formula	symmetry	theory	calculated smallest direct gap [eV]
tetragonal Li₂EuSiSe₄	I4̄2m	r²SCAN	0.72